Simulation summary

unsupported MgO(100) film (NaCl structure, Fm-3m, 8 cation layers), cell: 2×2, cell area: 35 Å², H2O uptake: 5 per face per cell by r2SCAN+rVV10 (remark: not checked against measurements) => mean Bader charge qB of surface H2O ligands bound to 1 metal centre -0.04 e
substrate-free ultrathin film of anatase-type TiO2 (parent space group I41/amd, (101) orientation, 4 cation layers), cell: 2×1, cell area: 39 Å², H2O uptake: 5 per face per cell by r2SCAN+rVV10 (remark: not checked against measurements) => mean Bader charge qB of surface H2O ligands bound to 1 metal centre 0.01 e